DFT results

Calculations on rhombohedral ScBi2FeO6 (space group R3, no. 146) (+2% isotropic strain within the (0001) plane) with PBEsol yield a strain component in the direction normal to (0001) of -1.595 %. Calculations on rutile SnO2 (space group P42/mnm) with LDA yield a ΔEf of -1.91 eV/atom. When it is measured, the formation enthalpy is -138.8 kcal/mol (rutile). With r²SCAN, we obtain for monoclinic Hf2Ti2VN5 (space group C2/m, no. 12) (+1% isotropic strain within the (001) plane) a volume per atom of 10.4 A^3/atom. Calculations on trigonal HfMoTiO6 (space group P3m1, no. 156) with PW91 yield a net magnetization of 0.22 μB/atom. Calculations on TiNbGeSi3 (space group C2) with PBEsol yield a cell parameter a of 4.824 angstrom, a b-axis lattice constant of 8.333 angstrom, a unit-cell parameter c of 4.945 angstrom, a crystallographic density Dx of 5.691 g/cc, an average nearest-neighbor distance of 2.556 angstrom and a conventional unit-cell parameter β of 119.1 degrees. With r²SCAN, we obtain for Ta4WMo3N8 (space group C2/m) (+1.5% biaxial strain in the (010) plane) a volume per atom of 10.6 A^3/atom. Calculations on tetragonal CoNiAl (space group I4mm, no. 107) with PBE yield a volume per atom of 11.6 A^3/atom. With PBE+D3(BJ), we obtain for W2SSe3 (space group P3m1) a volume per atom of 19.2 A^3/atom.